Calculated properties

Calculations on the (10-11) face of zinc metagermanate ilmenite (16.5 Å film) with LDA yield an electron affinity of 5.26 eV.
With HSE06, we obtain for the (11-20) surface of Sr3Bi2 (P-3m1) (11.2 Å film) an electron affinity of 2.92 eV.
With rev-vdW-DF2, we obtain for a nanosheet of 3R-Lu$_{2}$CCl$_{2}$ (2 layers) an electron affinity of 4.96 eV.
Calculations on the (001) face of monoclinic Pb$_{2}$PdCl$_{6}$ (P2$_{1}$/c, monoclinic) (16.1 Å film) with HISS+SOC yield an electron affinity of 4.17 eV.
With r²SCAN, we obtain for the (010) surface of MgCd2Se3 (Imm2) (12.8 Å film) an electron affinity of 4.21 eV.
With r2SCAN+rVV10, we obtain for a sheet of AuCoF6 (P-1) (3 layers) an electron affinity of 7.43 eV.
Calculations on the (11-20) face of trigonal ordered Ba$_{0.5}$Sr$_{0.5}$ZnSi$_{0.5}$Sn$_{0.5}$ (P3m1, trigonal) (4.4 Å film) with r2SCAN+SOC yield an electron affinity of 2.52 eV.
With TASK, we obtain for a nanosheet of tetragonal PH$_{4}$I (P4/nmm, tetragonal) (3 layers) an electron affinity of 2.57 eV.
With PBEsol, we obtain for the (100) surface of SrYSe2F (P4/nmm) (4.1 Å film) an electron affinity of 3.63 eV.
Calculations on Ti replacing Sb in a sheet of SbBO$_{3}$ (1 in 6) with PBEsol (remark: doubtful) yield an electron affinity of 2.87 eV.
With HISS+SOC, we obtain for the (100) face of orthorhombic Rb$_{2}$MgHF$_{3}$ (Immm, orthorhombic) (8.1 Å film) an electron affinity of 0.55 eV.
Calculations on the (010) face of monoclinic ordered Cd$_{0.2}$Zn$_{0.8}$Te (Cm, monoclinic) (8.7 Å film) with sX-LDA yield an electron affinity of 3.61 eV.
Calculations on the (101) face of tetragonal MgB$_{2}$S$_{4}$ (I4/m, tetragonal) (12.3 Å film) with r²SCAN yield an electron affinity of 3.57 eV.
Calculations on the (11-20) face of β-strontium cyanamide (7.9 Å film) with SG4 yield an electron affinity of 1.32 eV.
Calculations on the (11-20) face of trigonal BaTaRhO$_{6}$ (P312, trigonal) (10.5 Å film) with PBEsol (remark: doubtful) yield an electron affinity of 5.76 eV.
With WC, we obtain for Te replacing Se (site 1 of 2) in a sheet of ordered GeS$_{0.25}$Se$_{0.75}$ (16.7% Te) an electron affinity of 3.42 eV.
With r²SCAN, we obtain for the (001) face of orthorhombic zirconium pyrophosphate (Pnnm, orthorhombic) (10.9 Å film) an electron affinity of 5.15 eV.
With HISS, we obtain for the (11-20) surface of SrUO4 (R-3m) (7.8 Å film) an electron affinity of 1.76 eV.
Calculations on a nanosheet of monoclinic ordered In$_{0.875}$Ga$_{0.125}$Se (Cm, monoclinic) (1 layer) with HSE12s+SOC (remark: doubtful) yield an electron affinity of 4.04 eV.
With PBEsol, we obtain for the (001) face of orthorhombic BaNCOI (Pnma, orthorhombic) (17.7 Å film) an electron affinity of 1.53 eV.
Calculations on the (11-20) face of trigonal SrCoSeO$_{6}$ (P312, trigonal) (9.7 Å film) with PBEsol (remark: doubtful) yield an electron affinity of 5.89 eV.
With LDA, we obtain for the (010) face of orthorhombic cesium selenide (Fdd2, orthorhombic) (19.2 Å film) an electron affinity of 1.26 eV.
Calculations on the (001) face of cubic manganese hexafluorotitanate (Fm-3m, cubic) (4.0 Å film) with HISS yield an electron affinity of 4.22 eV.
With HSE06, we obtain for W substituting for Mo (site 3 of 3) in a sheet of TaMo3ReS10 (1 in 6) an electron affinity of 4.48 eV.
With HISS, we obtain for the (001) face of monoclinic Pb$_{7}$Se$_{6}$Te (C2/m, monoclinic) (9.6 Å film) an electron affinity of 3.37 eV.
Calculations on the (010) face of monoclinic ordered GaP$_{0.5}$As$_{0.5}$ (P2$_{1}$/m, monoclinic) (17.6 Å film) with r²SCAN yield an electron affinity of 4.23 eV.
Calculations on the (010) face of monoclinic Ca$_{5}$MgS$_{6}$ (C2/m, monoclinic) (17.7 Å film) with TASK yield an electron affinity of 0.78 eV.
Calculations on the (100) face of monoclinic magnesium sesquicarbide (C2/m, monoclinic) (9.3 Å film) with PBEsol yield an electron affinity of 3.28 eV.
Calculations on the (010) face of triclinic PdSeI$_{2}$ (P-1, triclinic) (19.0 Å film) with MGGAC yield an electron affinity of 5.85 eV.
Calculations on the (110) face of tetragonal TiNbO$_{4}$ (I4$_{1}$md, tetragonal) (9.4 Å film) with HSE06 yield an electron affinity of 4.17 eV.
With HSE06, we obtain for the (11-20) face of rhombohedral ordered Ga$_{0.8}$Al$_{0.2}$As$_{0.8}$Sb$_{0.2}$ (R3m, rhombohedral) (4.1 Å film) an electron affinity of 3.48 eV.
Calculations on the (111) face of cubic Rb$_{2}$ReCl$_{6}$ (Fm-3m, cubic) (23.0 Å film) with HSE06 (remark: not the ground state) yield an electron affinity of 3.56 eV.